DFT results

- Ce<sub>2</sub>NiGa<sub>10</sub> (space group I4/mmm): DFT (PBEsol) (remark: doubtful) spin polarisation in the vicinity of the Fermi level 47.44 %
- Sr<sub>4</sub>Al<sub>2</sub>InPbBi<sub>8</sub> (space group Pmm2): HSE06 hybrid DFT (remark: doubtful: it includes the strain energy of another functional's geometry) Sr<sub>2</sub>AlInBi<sub>4</sub>–Sr<sub>2</sub>AlPbBi<sub>4</sub> mixing energy (Pmma endmembers as reference) -2.123 meV per atom
- Ir, (0001)-oriented slab, about 13 Å thick: HSE06 hybrid DFT (remark: doubtful) workfunction 5.42 eV
- MgZn<sub>2</sub>Te<sub>3</sub> (space group I-4m2), (100) face, 8.7 Å film: DFT (PBEsol) γ<sub>surf</sub> 0.33 J/m^2